DFT results

intergranular diffusion of B along the Σ5 (210)[001] symmetrical tilt boundary in fcc Cu
functional: PBEsol
remark: the same calculation in r2SCAN missed its lab check; may depend on the cell's width
activation energy including any defect formation (along [1-20]): 1.54 eV
activation energy in the easiest direction minus the bulk's: 0.09 eV
activation energy in the easiest direction minus the bulk's, plus the segregation energy: -1.59 eV

Ta diffusion along the Σ7 (21-30)[0001] symmetric tilt grain boundary in hcp Ru
functional: PBEsol
remark: the same calculation in r2SCAN missed its lab check; may depend on the cell's width
activation energy including any defect formation (along [0001]): 3.65 eV
activation energy in the easiest direction minus the bulk's: -1.71 eV
activation energy in the easiest direction minus the bulk's, plus the segregation energy: -2.85 eV

B diffusion along the Σ11 (113)[1-10] symmetric tilt grain boundary in bcc W
functional: PBEsol
remark: the same calculation in r2SCAN missed its lab check
activation energy including any defect formation (along [1-10]): 2.33 eV
activation energy including any defect formation (along [33-2]): 5.56 eV
activation energy in the easiest direction minus the bulk's: 0.73 eV
activation energy in the easiest direction minus the bulk's, plus the segregation energy: -3.70 eV

migration of Ti along a Σ3 [1-10](111) symmetric tilt grain boundary in fcc-Al
functional: r2SCAN
remark: this method missed its lab check
activation energy including any defect formation (along [1-10]): 2.27 eV
activation energy including any defect formation (along [11-2]): 2.27 eV
activation energy in the easiest direction minus the bulk's: -0.05 eV
activation energy in the easiest direction minus the bulk's, plus the segregation energy: -0.06 eV

intergranular diffusion of Ru along the Σ5 (310)[001] symmetrical tilt boundary in fcc Rh
functional: RPBE
remark: the same calculation in r2SCAN missed its lab check
activation energy including any defect formation (along [001]): 1.35 eV

Ti diffusion in bulk fcc Ir
functional: RPBE
remark: the same calculation in r2SCAN missed its lab check
activation energy including any defect formation: 4.15 eV

diffusion of Al in the plane of the coincidence interface of Cu(111) with Si-terminated 3C-SiC(111), commensurate 13:9 interface supercell, rotated 13.9°, SiC strained -1.4%/-1.4%
functional: PBEsol
remark: the same calculation in r2SCAN missed its lab check; an idealized interface
activation energy including any defect formation (along [-101]): 1.75 eV
activation energy including any defect formation (along [1-21]): 1.75 eV
activation energy in the easiest direction minus the bulk's: -0.23 eV
activation energy in the easiest direction minus the bulk's, plus the segregation energy: -0.20 eV

lattice diffusion of Zr in Mo
functional: r2SCAN
remark: this method missed its lab check
activation energy including any defect formation: 4.34 eV

sulfur diffusion along the CSL heterointerface of Cu(111) and Ta-terminated TaN(0001) in the WC structure, commensurate 4:3 interface supercell, rotated 30°, TaN strained -0.6%/-0.6%
functional: PBEsol
remark: the same calculation in r2SCAN missed its lab check; an idealized interface; may depend on the cell's width
activation energy including any defect formation (along [-101]): 0.77 eV
activation energy including any defect formation (along [1-21]): 0.77 eV
activation energy in the easiest direction minus the bulk's: -0.84 eV
activation energy in the easiest direction minus the bulk's, plus the segregation energy: -1.74 eV

Mg atom migration along the coincidence-matched Ir(111)/TiN(111) heterointerface with Ti-terminated TiN, commensurate 16:13 interface supercell, rotated 13.9°, TiN strained 0.8%/0.8%
functional: RPBE
remark: the same calculation in r2SCAN missed its lab check; an idealized interface; metastable, as the host can rebuild around the defect
activation energy including any defect formation (along [-101]): 3.54 eV
activation energy including any defect formation (along [1-21]): 3.54 eV
activation energy in the easiest direction minus the bulk's: -0.43 eV
activation energy in the easiest direction minus the bulk's, plus the segregation energy: -0.57 eV

interfacial diffusion of Ta at the Ru(0001)/TiN(111) coincidence interface with N-terminated TiN, commensurate 16:13 interface supercell, rotated 13.9°, TiN strained 0.3%/0.3%
functional: PBEsol
remark: the same calculation in r2SCAN missed its lab check; an idealized interface
activation energy including any defect formation (along [2-1-10]): 4.00 eV
activation energy including any defect formation (along [01-10]): 4.00 eV
activation energy in the easiest direction minus the bulk's: -1.36 eV
activation energy in the easiest direction minus the bulk's, plus the segregation energy: -3.34 eV

Mg diffusion along the coincidence interface of Cu(111) with bcc Ta(110), 14:10 coincidence cell, rotation angle 10.2°, Ta strained by 3.1% and -2.7%
functional: RPBE
remark: the same calculation in r2SCAN missed its lab check; an idealized interface
activation energy including any defect formation (along [-101]): 1.44 eV
activation energy including any defect formation (along [1-21]): 1.44 eV
activation energy in the easiest direction minus the bulk's: -0.10 eV
activation energy in the easiest direction minus the bulk's, plus the segregation energy: -0.26 eV

zinc interfacial diffusion at the coincidence-lattice interface of Cu(111) against Ti(0001), 4:3 coincidence cell, rotation angle 30°, Ti strained by -0.6% and -0.6%
functional: r2SCAN
remark: this method missed its lab check; an idealized interface
activation energy including any defect formation (along [-101]): 1.43 eV
activation energy including any defect formation (along [1-21]): 1.43 eV

Ti atom migration along the coincidence-matched Cu(111)/TiN(111) heterointerface with N-terminated TiN, commensurate 4:3 interface supercell, rotated 30°, TiN strained -2.4%/-2.4%
functional: r2SCAN
remark: this method missed its lab check; an idealized interface
activation energy including any defect formation (along [-101]): 1.87 eV
activation energy including any defect formation (along [1-21]): 1.87 eV
activation energy in the easiest direction minus the bulk's: 0.00 eV
activation energy in the easiest direction minus the bulk's, plus the segregation energy: -2.63 eV